First-principles data

Crystal; System; Functional; Remark; Result
H at an interstitial site near the interface between (11-20)-oriented 4H-SiC and its SiO2 overlayer; 4.3 Å deep in the amorphous SiO2 measured from interface #1, number of bonds: 1 to O for charge +1 e, 1 to Si for charge -1 e; HSE06; "one site in one model; a metastable level; its rebonding leaves an atom further out short of a bond; the H stays a proton, with its electrons on the stack's own atoms; this method missed its lab check"; "thermodynamic charge-state transition energy (0/-1) measured from the valence band top of 4H-SiC 2.13 eV; energy of the 4H-SiC CBM above the 0/-1 transition level 1.00 eV; (0/-1) charge transition level above the VBM of amorphous SiO2 4.45 eV; CTL (0/-1) depth below the a-SiO2 CBM 3.03 eV"
an O vacancy with added N near the interface of Al2O3 on 4H-SiC(0001); 0.8 Å into the amorphous Al2O3 from interface 1, the Si face, (0001), of 4H-SiC against Al2O3; HSE06; "one site in one model; includes a wider rearrangement of the stack; this method missed its lab check"; thermodynamic charge-state transition energy (0/-1) measured from the valence band top of 4H-SiC 0.95 eV